Computed values

At the HSE06 ΔSCF on r²SCAN+rVV10 geometries level, a C atom (in C4H10Ga; bonded to 2 H, C and Ga; one of 2 alike) of the adsorbed product of the step GaEt3 → GaEt2* + Et* on bare monoclinic HfO2(-111) (coverage 0.76 per nm²) (remark: its lab check passed, but had no case like this; the product may have lower forms) shows a C 1s core ionization energy (relative to the vacuum level of the surface with no adsorbate, calibrated using one experimental peak) of 289.05 eV. According to r²SCAN ΔSCF on r²SCAN+rVV10 geometries, a C atom (in a molecule with no bond to the surface; bonded to 3 H and C; one of 4 alike) of intact adsorbed Pd(acac)2 on α-cristobalite SiO$_2$(101) surface with 4.9 single silanol groups per nm² (surface coverage 0.61 nm⁻²) (remark: its lab check passed, but had no case like this) has a C 1s core ionization energy (relative to the vacuum level of the surface with no adsorbate, calibrated using one experimental peak) of 290.71 eV.